low-density amorphous InGaZnO4 (5.53 g/cm³), nearest metal to an H on metal at an O vacancy holding one H (charge -1; with two electrons trapped on metals) / r2SCAN ΔSCF (remark: not checked against measurements; a learned potential made the glass; without the cell's charged background, about 0.2 eV higher per unit of positive charge; some sites may ionize in a larger cell; some sites aren't minima in HSE06; some sites include a lasting rearrangement of the glass; most sites are probably less stable than at charge +1) / average Ga 2p chemical shift at 14 gallium sites from the mean gallium binding energy in the defect-free film -0.02 eV / lowest Ga 2p binding energy shift among 14 Ga sites with respect to the Ga average in the defect-free film -0.44 eV / highest gallium 2p binding-energy shift among the 14 sites occupied by gallium, with that element's mean in the defect-free film taken as zero 0.83 eV
Ga2O3 with an amorphous structure, Ga atom (neighbours O at 1.79, 1.85, 1.94 and 2.07 Å; nearest metal Ga at 3.01 Å; 2.43 Å from the defect) at an O vacancy (charge +2; the missing O was bonded to 3 Ga; nearest metals Ga at 2.4 Å, Ga at 2.5 Å, Ga at 2.6 Å, Ga at 3.5 Å and Ga at 3.5 Å) / HSE06 ΔSCF on r2SCAN geometries (remark: not checked against measurements; a learned potential made the glass; includes a lasting rearrangement of the glass; without the cell's charged background, about 0.2 eV higher per unit of positive charge) / ΔE_B(Ga 2p) with respect to the pristine-film Ga average 1.25 eV